Computed values

Task: estimate the HSE06 result for Nb4InTe4Se4 (001) (F-43m) (5.5 Å slab) (remark: doubtful: it includes the strain energy of another functional's geometry).
Answer: surface energy 0.30 J/m2

Q: What does r2SCAN give for a 2D form of orthorhombic PdS2 (Pbca) (1L nanosheet)?
A: The electron affinity is 4.30 eV.

Q: What does r2SCAN give for the C(N) defect in Zr2TiMo3N6 (P312) (1 out of 18) (remark: doubtful: the cells may differ in a second way, such as a distortion that only some of them made, so their differences needn't come from the stated change)?
A: The substitution energy is 1.40 eV.

Q: What does r2SCAN give for ScTiNi2 (110) (P4/mmm) (4.3 Å slab)?
A: The density of states within about 0.2 eV of the Fermi level is 0.986 states/eV per atom.

Task: estimate the r2SCAN result for Ca substituting for Mg in Mg2YPt9 (P4/mmm) (1 in 4).
Answer: density of states within about 0.4 eV of the Fermi level 0.731 states/eV per atom

Q: What does r2SCAN give for NaGdSe2 (R-3m)?
A: The volume is 26.1 Å³/atom.

Task: estimate the HSE06 result for a (001)-oriented slab of Ag4Cu5 (≈12-Å-thick layer, film plane {531} in the underlying cubic frame).
Answer: work function 3.99 eV

Task: estimate the HSE06 result for KTlO (C2/m).
Answer: calculated smallest direct gap 2.577 eV

Task: estimate the MVS result for CdCoO2 (P4/mmm).
Answer: calculated band gap 0.00 eV

Q: What does r2SCAN give for Ti3CrRu4 (110) (P4/mmm) (8.6 Å slab)?
A: The calculated band gap is 0.00 eV.

Task: estimate the MGGAC result for the Vac(O)⁰ defect (site 1 of 5) in ZnTe2V2O10 (P-1) (30 atoms per supercell).
Answer: net spin moment of the cell 1.983 μB and largest spin moment on one atom 0.999 μB

Task: estimate the HSE06 result for Cd4SnSe5 (100) (I4/mmm) (8.0 Å slab).
Answer: calculated smallest direct gap 1.826 eV

Task: estimate the r2SCAN result for the Hf(Zr) defect in ordered Zr0.5Ti0.5MoC2 (P-1) (1 out of 4).
Answer: lattice constant a 3.103 Å, lattice constant b 5.431 Å, lattice constant c 5.459 Å, mean distance from the doped site to its 6 nearest neighbours 2.260 Å and change in volume per atom -0.288 %

Q: What does PBEsol+DMFT give for Co substituting for Fe in YFe2Ge2 (I4/mmm) (1 in 10)?
A: The largest lasting moment of a d shell in the paramagnet is 0.791 μB and the largest instantaneous moment of a d shell is 1.884 μB.

Task: estimate the LDA result for AuAg2InSn (Fmm2).
Answer: calculated band gap 0.00 eV

Q: What does r2SCAN give for the (110) surface of chalcopyrite AgInSe2 (I-42d) (8.6 Å film)?
A: The electron affinity is 4.46 eV.